First-principles data

C20H8O6 (I41md) was studied in HSE06, where its theoretical bandgap equals 2.68 eV.
Cs4NaCa3Br12 (Im-3m) was studied in r2SCAN+rVV10, where its theoretical bandgap equals 0.00 eV.
SrAcCu2F8 (I-4) was studied in HSE06, where its theoretical bandgap equals 0.00 eV.
Na2Pb3Cl8 (C2/m) was studied in r2SCAN+rVV10, where its theoretical bandgap equals 3.81 eV.
SrLa2ZrO6 (R3) was studied in HSE06, where its theoretical bandgap equals 5.67 eV.
MgSO4 (I41/amd) was studied in HSE06, where its theoretical bandgap equals 7.94 eV.
Within HSE06, Na2Mn2TiTe6 (C2/m) is found to have a theoretical bandgap of 0.00 eV.
C30H22Br8Cd2N4O12 (P-1) was studied in HSE06, where its theoretical bandgap equals 4.43 eV.
Cs3RbZn2Cl8 (P-3m1) was studied in HSE06, where its theoretical bandgap equals 6.07 eV.
Within HSE06, Sr3In2Bi4 (Pnnm) is found to have a theoretical bandgap of 0.00 eV.
Fe2V2O7 (C2/m) was studied in r2SCAN+U, where its theoretical bandgap equals 0.81 eV.
NaBaP (P-62m) was studied in GW (G0W0@r2SCAN), where its theoretical bandgap equals 1.81 eV.
Ti3Pt4Sb4 (I-42m) was studied in HSE06, where its theoretical bandgap equals 1.43 eV.
Within r²SCAN, NaPt3B (P6/mmm) is found to have a theoretical bandgap of 0.00 eV.
TiBrCl (Pmn21) was studied in HSE06, where its theoretical bandgap equals 2.64 eV.
Ba7Al4Sb9 (Pmmn) was studied in HSE06, where its theoretical bandgap equals 0.00 eV.
Within HSE06, RhPS (Pca21) is found to have a theoretical bandgap of 2.19 eV.
C15H17NO4 (P21) was studied in r2SCAN+rVV10, where its theoretical bandgap equals 3.57 eV.
Within HSE06, Cs2VBr5Cl (Fmm2) is found to have a theoretical bandgap of 1.62 eV.
ZrNi4Cu (F-43m) was studied in r²SCAN, where its theoretical bandgap equals 0.00 eV.
Within r²SCAN, Fe6Si2B (P-62m) is found to have a theoretical bandgap of 0.00 eV.
Within HSE06, AmSI (R-3m) is found to have a theoretical bandgap of 1.58 eV.
Within HSE06, Ni2Te (P-3m1) is found to have a theoretical bandgap of 0.00 eV.
Within r2SCAN+rVV10, RbCuMgSe2 (Cmme) is found to have a theoretical bandgap of 2.40 eV.